## ordered Si0.625Ge0.375 [P-43m, #215]
PBE results
remark: doubtful
mixing enthalpy (reference states: Ge and Si, both in space group Fd-3m): 25.75 meV/atom